crystal & system & functional & remark & harmonic band position averaged over modes with intensities as weights [cm-1] & anharmonicity-corrected wavenumber (Morse model) [cm-1] & harmonic frequency with H replaced by D [cm-1] \\
\hline
hydroxylated α-cristobalite SiO$_{2}$(101) (single silanols, 4.9 OH/nm²) & band of the antisymmetric C-H stretch of CH3 bonded to Al (2 modes per cell) at the reacting site after the step O-SiMe3* + AlMe2(OiPr) → O-AlMe(OiPr)* + SiMe4 (earlier: SiMe3(NMe2) binds at O-H and loses NMe2 as HNMe2), 1.6 nm² per periodic cell & r2SCAN+rVV10 & such values missed their lab check in r2SCAN+rVV10; the product may have lower forms & 3077 & 2949 & 2274 \\